Calculated properties

| Formula | Symmetry | Case | Functional | Remark | Result |
|---|---|---|---|---|---|
| HfZrO4 | #7 | C_O defect, O site, CN = 1 Hf + 2 Zr, ⟨d⟩ = 2.11 Å, M = 1 μB (q = +1) and 0 μB (q = 0), metastable geometry for q = +1 | HSE06 | one charge is never the lowest (negative U); the host also self-traps holes; such barriers missed their lab check, and real ones can be far lower | classical thermal barrier for hole capture from the 1D configuration-coordinate model, starting charge state 0 0.85 eV; Marcus barrier for hole capture in charge state 0 0.86 eV |
| zinc blende GaP | #216 | Mo_Ga defect, spin-polarized, total moment 1 μB at charge state 0 and 0 μB at charge state -1 | r²SCAN | such barriers missed their lab check, and real ones can be far lower | classical electron capture barrier at charge 0 from the configuration coordinate diagram 1.22 eV; Marcus electron-capture barrier, q = 0 1.22 eV |
| rutile GeO2 | #136 | Rh_Ge defect, spin-polarized, total moment 2 μB at charge state +1 and 1 μB at charge state 0 | HISS | such barriers missed their lab check, and real ones can be far lower | classical thermal barrier for hole capture from the 1D configuration-coordinate model, starting charge state 0 0.01 eV; Marcus barrier for hole capture in charge state 0 0.00 eV |
| monoclinic InGaZnO4 | #10 | Hf_In-V_Ga pair, ordered cation arrangement, at the In site with 6 O nearest neighbours, mean distance 2.19 Å, net magnetization 2 μB in charge state 0 and 1 μB in charge state -1 | HSE06 | one charge is never the lowest (negative U); from an extrapolated curve; such barriers missed their lab check, and real ones can be far lower | classical electron capture barrier at charge 0 from the configuration coordinate diagram 0.12 eV; classical thermal barrier for hole capture from the 1D configuration-coordinate model, starting charge state -1 0.04 eV |
| A-La2O3 | - | Cr_La defect, spin-polarized, total moment 1 μB at charge state +2 and 2 μB at charge state +1 | r²SCAN | from an extrapolated curve; such barriers missed their lab check, and real ones can be far lower | classical electron capture barrier at charge +2 from the configuration coordinate diagram 1.02 eV |
| β-Si3N4 | - | B_Si-C_Si pair, spin-polarized, total moment 0 μB at charge state -1 and 1 μB at charge state -2 | HISS | the pair isn't bound at some charges; such barriers missed their lab check, and real ones can be far lower | classical electron capture barrier at charge -1 from the configuration coordinate diagram 0.16 eV |
| 4H-SiC | - | Zn_Si defect, at the h site of Si, total magnetic moment 1 μ_B for q = -1 and 0 μ_B for q = -2 | HISS | from an extrapolated curve; such barriers missed their lab check, and real ones can be far lower | classical thermal barrier for hole capture from the 1D configuration-coordinate model, starting charge state -2 0.93 eV |
| cubic CaF2 | #225 | La_Ca defect, net spin moment: 1 μB for charge 0, 0 μB for charge -1, metastable defect configuration for charge -1 | DD-r2SCAN | a lower electronic state was found; such barriers missed their lab check, and real ones can be far lower | classical electron capture barrier at charge 0 from the configuration coordinate diagram 0.08 eV; Marcus electron-capture barrier, q = 0 0.08 eV |
| zinc-blende SiGe | F-43m | Ir on Si's site, an ordered alloy, net spin 1 μB at charge 0 and 0 μB at charge -1 | r²SCAN | the same atoms are lower as another defect; the spin is unsure; the carrier changes its orbital on the way; such barriers missed their lab check, and real ones can be far lower | classical electron capture barrier at charge 0 from the configuration coordinate diagram 0.01 eV; Marcus electron-capture barrier, q = 0 0.01 eV; Marcus barrier for hole capture in charge state -1 0.64 eV |
| wurtzite GaN | - | Cd_Ga-V_Ga pair, spin-polarized, total moment 3 μB at charge state -1 and 2 μB at charge state -2 | DD-r2SCAN | the spin is unsure; the pair isn't bound at some charges; from an extrapolated curve; such barriers missed their lab check, and real ones can be far lower | classical electron capture barrier at charge -1 from the configuration coordinate diagram 0.54 eV; classical thermal barrier for hole capture from the 1D configuration-coordinate model, starting charge state -2 1.42 eV |
| monoclinic Ga2O3 | - | N_O-V_O pair, first O site 3-coordinate by Ga, mean 1.91 Å, second O site 4-coordinate by Ga, mean 2.01 Å, spin-only moments 1 μB (charge 0) and 0 μB (charge -1), charge -1 in a higher-lying local minimum | HSE06 | one charge is never the lowest (negative U); such barriers missed their lab check, and real ones can be far lower | classical electron capture barrier at charge 0 from the configuration coordinate diagram 0.01 eV; Marcus electron-capture barrier, q = 0 0.02 eV |
| cubic InP | #216 | Rh_In defect, spin-polarized, total moment 1 μB at charge state +1 and 2 μB at charge state 0 | DD-r2SCAN | the spin is unsure; from an extrapolated curve; such barriers missed their lab check, and real ones can be far lower | classical electron capture barrier at charge +1 from the configuration coordinate diagram 0.74 eV; classical thermal barrier for hole capture from the 1D configuration-coordinate model, starting charge state 0 0.26 eV |
| sapphire (Al2O3) | - | Ag_Al defect, spin-polarized, total moment 1 μB at charge state -1 and 0 μB at charge state -2 | HSE06 | from an extrapolated curve; such barriers missed their lab check, and real ones can be far lower | classical thermal barrier for hole capture from the 1D configuration-coordinate model, starting charge state -2 1.05 eV |
| wurtzite AlN | - | Hf_Al defect, spin-polarized, total moment 0 μB at charge state +1 and 1 μB at charge state 0 | HISS | the carrier changes its orbital on the way; from an extrapolated curve; such barriers missed their lab check, and real ones can be far lower | classical electron capture barrier at charge +1 from the configuration coordinate diagram 0.02 eV |
| monoclinic ZrO2 | P21/c | N on O's site, on the O site with 3 Zr neighbours at a mean 2.09 Å, net spin 0 μB at charge +3 and 1 μB at charge +2, in a metastable form at charge +3 | HSE06 | one charge is never the lowest (negative U); a lower electronic state was found; the host also self-traps holes; such barriers missed their lab check, and real ones can be far lower | classical thermal barrier for hole capture from the 1D configuration-coordinate model, starting charge state +2 0.07 eV; Marcus barrier for hole capture in charge state +2 0.08 eV |
| anatase TiO2 | #141 | Mg_Ti defect, spin-polarized, total moment 2 μB at charge state +2 and 1 μB at charge state +1 | HSE06 | the same atoms are lower as another defect; the carrier changes its orbital on the way; from an extrapolated curve; such barriers missed their lab check, and real ones can be far lower | classical electron capture barrier at charge +2 from the configuration coordinate diagram 0.46 eV |
| rhombohedral LaAlO3 | #167 | N_O defect, net spin moment: 0 μB for charge +3, 1 μB for charge +2, metastable defect configuration for charge +2 | DD-r2SCAN | it has rearranged away from the named sites; one charge is never the lowest (negative U); from an extrapolated curve; such barriers missed their lab check, and real ones can be far lower | classical electron capture barrier at charge +3 from the configuration coordinate diagram 0.00 eV; Marcus electron-capture barrier, q = +3 0.00 eV; Marcus barrier for hole capture in charge state +2 2.26 eV |
| diamond-cubic Ge | - | Al_Ge-N_Ge pair, spin-polarized, total moment 1 μB at charge state -1 and 0 μB at charge state -2 | HSE06 | one charge is never the lowest (negative U); the carrier changes its orbital on the way; such barriers missed their lab check, and real ones can be far lower | classical electron capture barrier at charge -1 from the configuration coordinate diagram 0.00 eV; Marcus electron-capture barrier, q = -1 0.00 eV; Marcus barrier for hole capture in charge state -2 0.03 eV |
| monoclinic HfO2 | #14 | Si_Hf-W_Hf pair, spin-polarized, total moment 1 μB at charge state +3 and 0 μB at charge state +2 | r²SCAN | the same atoms are lower as another defect; one charge would lose its carrier to a band; such barriers missed their lab check, and real ones can be far lower | classical electron capture barrier at charge +3 from the configuration coordinate diagram 2.37 eV |
| bixbyite In2O3 | #206 | As_O defect, net spin moment: 0 μB for charge +3, 1 μB for charge +2, metastable defect configuration for charge +3 | DD-r2SCAN | it has rearranged away from the named sites; a lower electronic state was found; one charge is never the lowest (negative U); one vibration describes it poorly; from an extrapolated curve; such barriers missed their lab check, and real ones can be far lower | classical electron capture barrier at charge +3 from the configuration coordinate diagram 0.29 eV; Marcus electron-capture barrier, q = +3 0.16 eV |
| rutile SnO2 | P42/mnm | Mg on Sn's site, net spin 2 μB at charge 0 and 1 μB at charge -1 | HSE06 | the carrier changes its orbital on the way; from an extrapolated curve; such barriers missed their lab check, and real ones can be far lower | classical electron capture barrier at charge 0 from the configuration coordinate diagram 0.07 eV; classical thermal barrier for hole capture from the 1D configuration-coordinate model, starting charge state -1 0.00 eV |
| cubic BAs | F-43m | interstitial H, net spin 1 μB at charge 0 and 0 μB at charge -1, in a metastable form at charge 0 | DD-r2SCAN | from an extrapolated curve; such barriers missed their lab check, and real ones can be far lower | classical electron capture barrier at charge 0 from the configuration coordinate diagram 1.10 eV |
| zincite (ZnO) | - | Ga_Zn-V_O pair, net spin moment: 0 μB for charge +3, 1 μB for charge +2, metastable defect configuration for charge +2 | HISS | one charge is never the lowest (negative U); the pair isn't bound at some charges; such barriers missed their lab check, and real ones can be far lower | classical thermal barrier for hole capture from the 1D configuration-coordinate model, starting charge state +2 0.24 eV |
| α-quartz SiO2 | P3221 | C on O's site next to interstitial Li, net spin 1 μB at charge 0 and 0 μB at charge -1 | HISS | such barriers missed their lab check, and real ones can be far lower | classical electron capture barrier at charge 0 from the configuration coordinate diagram 1.26 eV; Marcus electron-capture barrier, q = 0 1.28 eV |
| zinc blende GaAs | - | Be_Ga-V_Ga pair, net spin moment: 3 μB for charge -1, 2 μB for charge -2, metastable defect configuration for charge -1 | HSE06 | the spin is unsure; the pair isn't bound at some charges; from an extrapolated curve; such barriers missed their lab check, and real ones can be far lower | classical electron capture barrier at charge -1 from the configuration coordinate diagram 0.72 eV; classical thermal barrier for hole capture from the 1D configuration-coordinate model, starting charge state -2 0.11 eV |
| Si-I | - | Sn_Si-F_i pair, net spin moment: 1 μB for charge 0, 0 μB for charge -1, metastable defect configuration for charge 0 | HISS | one charge is never the lowest (negative U); such barriers missed their lab check, and real ones can be far lower | classical electron capture barrier at charge 0 from the configuration coordinate diagram 0.81 eV; Marcus electron-capture barrier, q = 0 0.64 eV; Marcus barrier for hole capture in charge state -1 0.04 eV |
| orthorhombic Si2N2O | #36 | O_N defect, spin-polarized, total moment 1 μB at charge state -2 and 0 μB at charge state -3 | r²SCAN | one charge is never the lowest (negative U); one vibration describes it poorly; such barriers missed their lab check, and real ones can be far lower | classical electron capture barrier at charge -2 from the configuration coordinate diagram 0.36 eV; Marcus electron-capture barrier, q = -2 0.24 eV; Marcus barrier for hole capture in charge state -3 2.41 eV |